LiFeAs, (100) surface slab, approx. thickness 8 Å, Na instead of the outermost Li
functional: DFT-PBE
total magnetic moment per atom: 0.44 μB per atom

CaMnSi (100) surface (space group P4/nmm, tetragonal), 9.8 Å thick layer
functional: DFT (LDA)
total magnetic moment per atom: 0.80 μB per atom

Ti$_3$WTe$_6$S$_2$, freestanding sheet
functional: DFT-PBEsol
total magnetic moment per atom: 0.07 μB per atom

VSnS$_4$ (space group P2/m, monoclinic), freestanding sheet, 2 ML
functional: DFT (LDA)
total magnetic moment per atom: 0.09 μB per atom